DFT results

[DFT (PBEsol)] CaIn4Zn2 (I4/mmm): V/N = 22.8 Å3/atom
[hybrid DFT (HSE06)] NbNi5 (P-62m): lowest zone-center optical phonon frequency (negative if imaginary) = 142.2 1/cm